Calculated properties

Y8Si5C (space group No. 82), biaxial ε_∥ = -1.2%, (001) plane; DFT (r2SCAN); electronic DOS in a window of about ±0.4 eV centered on the Fermi energy: 0.337 states/eV per atom; ΔE vs. the undeformed cell: 3.959 meV/atom; average in-plane stress (σ_xx + σ_yy)/2 (tensile > 0): -2.333 GPa
MnTiF6 (space group Fm-3m), +2% uniaxial strain along [111]; PBEsol+U; largest local magnetic moment (spin contribution): 4.255 Bohr magnetons; ΔE vs. the undeformed cell: 0.417 meV/atom; uniaxial normal stress (compression negative): 0.500 GPa
AuPd2V (space group No. 123); LDA+SOC; electronic DOS in a window of about ±0.2 eV centered on the Fermi energy: 0.839 states/eV per atom; Fermi-surface average of v_F: 4.187 10⁵ m/s
CaRu2GeAs (space group I4mm); vdW-DF3-opt1; formation enthalpy: -0.59 eV atom⁻¹